Calculated properties

AsGaSZn (R3m), point defect Al_Zn by HSE06 => transition level above valence band (+1/0) 1.90 eV, transition level below conduction band (+1/0) 0.02 eV
cadmium zinc selenide CdZnSe2 (Pmn21), point defect N_Se, site 2a at 0 0.44 0.13, in the growth that favours it most by r2SCAN+rVV10 with HSE06 band edges => formation energy with Fermi level at valence band top (charge +1) 3.74 eV, formation energy with Fermi level at valence band top (charge 0) 3.17 eV, formation energy with Fermi level at valence band top (charge -1) 3.23 eV